Simulation summary

With r²SCAN+SOC, we obtain for I on the Te site in ordered YTe$_{0.5}$S$_{0.5}$ [R3m] (site fraction 1/13) (remark: doubtful: the average over energy may be far from the value at the Fermi level itself, and can even change the other way) a density of states N(E) averaged over approximately E$_F$ ± 0.4 eV of 0.365 states/eV per atom. With r²SCAN, we obtain for Ni$_3$Al$_2$AgCu$_9$ [Cm] a density of states N(E) averaged over approximately E$_F$ ± 0.4 eV of 0.473 states/eV per atom and a mixing enthalpy with respect to R3m NiAgCu$_3$ and R3m NiAlCu$_3$ of -8.832 meV atom⁻¹. With optB86b-vdW, we obtain for a neutral Hf vacancy defect (next to 6 Te) in HfZrSe$_2$Te$_2$ [P3m1] (48-atom host supercell) (remark: doubtful: the cell, or its vacuum, may be too small for this result) a density of states N(E) averaged over approximately E$_F$ ± 0.4 eV of 0.311 states/eV per atom. With WC, we obtain for La2Pd3InSn4 [P-4m2] a density of states N(E) averaged over approximately E$_F$ ± 0.4 eV of 0.408 states/eV per atom.